Q: What does r²SCAN give for IrAg3 in #65?
A: The elongation ratio of the Wulff shape is 1.228, the degree of flatness of the equilibrium particle shape is 1, the percentage of total facet area from the dominant form in the equilibrium morphology is 43 %, the Wulff-averaged surface energy is 1.15 J m-2, the formation energy at a particle size of 5 nm is 0.321 eV/atom and the sphericity of the equilibrium crystal shape is 0.92.

Task: estimate the r²SCAN result for Ta3MnFe8 in #160.
Answer: shear elastic modulus 112 GPa and Young's modulus E 281 GPa

Task: estimate the r2SCAN+rVV10 result for EuZnGe in #194.
Answer: heat of formation -0.68 eV/atom

Q: What does r²SCAN give for Sr2Pd3Sb3 in #71?
A: The heat of formation is -0.89 eV/atom.

Task: estimate the HSE result for cesium tetratellurite (Cs2Te4O9) in #122.
Answer: calculated smallest valence-to-conduction band separation at the same k-point 3.91 eV, volumetric mass density 5.02 g/cm³ and E_compound − E_competing phases -27 meV atom⁻¹

Task: estimate the r2SCANh result for YCu8Ga7O16 in C2/m.
Answer: heat of formation -1.64 eV/atom

Q: What does r²SCAN give for Y2Zr2N3 in #166?
A: The atomic volume is 15.4 Å3/atom.

Q: What does r²SCAN give for half-Heusler HfRhBi?
A: The net magnetization is 0.00 μB/atom.

Task: estimate the r2SCAN+rVV10 result for a (221)-oriented surface of Ti2MoIr in #225.
Answer: surface energy 3.24 J m-2

Task: estimate the r²SCAN result for SrSiN2 in #14.
Answer: depth of the in-gap state of the self-trapped hole 0.68 eV and self-trapping energy EST of a hole 0.05 eV

Task: estimate the r²SCAN result for neutral V_Zr in ZrTi5C3 in #12.
Answer: vacancy-induced change in total magnetic moment 0.07 Bohr magnetons

Q: What does r2SCAN+rVV10 give for CsSb2S4 in P-1?
A: The shear elastic modulus is 13 GPa and the Young's modulus E is 32 GPa.